With DFT (r2SCAN), we obtain for hexagonal K$_{2}$In (P6/mmm) a bulk modulus K of 11 GPa.
With DFT (PBEsol), we obtain for BaBi2S6 (P-31m) a bulk modulus K of 34 GPa.
With MACE-MPA-0 (machine-learned potential), we obtain for tetragonal Ni$_{6}$IrCo (P4/mmm) a bulk modulus K of 235 GPa.
With DFT (r2SCAN), we obtain for rhombohedral Au$_{2}$AgSn$_{4}$ (R-3m) a bulk modulus K of 75 GPa.
With PET-OMAD-S (machine-learned potential), we obtain for rhombohedral KNaBa$_{2}$Br$_{6}$ (R3) a bulk modulus K of 14 GPa.
Calculations on monoclinic Ge$_{4}$Sn$_{4}$S$_{2}$Te$_{5}$Se (P2/m) with PET-OMat-S (machine-learned potential) yield a bulk modulus K of 46 GPa.
With vdW-DF3-opt2, we obtain for tetragonal Ba$_{2}$BiH (P4/nmm) a bulk modulus K of 31 GPa.
With HSE12, we obtain for tetragonal Ti$_{2}$Ge (I4/mcm) a bulk modulus K of 152 GPa.
With DFT (r2SCAN), we obtain for Fe3Pt4Cu (P4/mmm) a bulk modulus K of 215 GPa.
Calculations on Sn4Pb (P-3m1) with WC yield a bulk modulus K of 49 GPa.
Calculations on monoclinic ordered In$_{0.5}$Ga$_{0.5}$Cl$_{3}$ (C2) (fixed InAlCl$_{6}$ cell) with HSE06+D3 yield a bulk modulus K of 16 GPa.
Calculations on monoclinic Bi$_{2}$RuFeO$_{6}$ (C2/m) with MACE-MPA-0 (machine-learned potential) yield a bulk modulus K of 106 GPa.
With DFT (r2SCAN), we obtain for orthorhombic Ag$_{3}$NbS$_{2}$Se$_{2}$ (Cmm2) a bulk modulus K of 24 GPa.
With DFT (r2SCAN), we obtain for hexagonal Pd$_{2}$Cd (P6$_{3}$/mmc) a bulk modulus K of 138 GPa.
Calculations on tetragonal Sr$_{4}$CuAuAs$_{2}$ (P4/mmm) with DFT (PBEsol) yield a bulk modulus K of 45 GPa.
With DFT (PBEsol), we obtain for tetragonal La$_{2}$FeAlO$_{6}$ (P4/mmm) (remark: doubtful) a bulk modulus K of 209 GPa.